First-principles data

Compound, Space group, Theory, Bulk modulus [GPa]
FePt4Ni3, I4/mmm, EAM (force field), 213
La5TlSe2S2, Cm, PET-MAD-S 1.6 (machine-learned potential), 77
Hf₂N₂Se, "P6₃/mmc, no. 194", PET-OMat-S (machine-learned potential), 163
Pd₃AuZn₄, "P4/mmm, no. 123", PBEsol, 160
Rb₂CaZn₂SeS₃, "Cm, no. 8", SevenNet-0 (machine-learned potential), 27
Ru₂Pt₂NiAl₅, "P4/mmm, no. 123", MACE-MPA-0 (machine-learned potential), 198
Au₂AsPO₈, "P4̄, no. 81", HSE06, 58
ordered Hf₀.₅Zr₁.₅Pd, "P4mm, no. 99", HSE06, 132